With SOGGA, we obtain for Al8Ni2Rh4IrAg [Imm2] a cell volume per atom of 13.1 Å³ per atom. Calculations on Ti5CrMn6 [Immm] with MACE-MPA-0 (machine-learned potential) yield a cell volume per atom of 12.9 Å³ per atom. Calculations on CoIr2W [I4/mmm] with DFT-r2SCAN yield a mass density of 18.76 g/cm3, an average distance from each atom to its closest neighbor of 2.685 Å, an a of 3.854 Å, a cell parameter along the c axis of 7.477 Å and a minimum nearest-neighbour distance for W of 2.685 Å. With TM, we obtain for AlNi6Mo5 [Immm] a density of states N(E) averaged over approximately EF ± 0.4 eV of 0.935 states/eV per atom.